| compound | symmetry | system | method | work function φ [eV] |
|---|---|---|---|---|
| Sc₂AsSe | R3̄m, rhombohedral | (112̄0) facet, 5.7-Å-thick slab | HISS | 3.4 |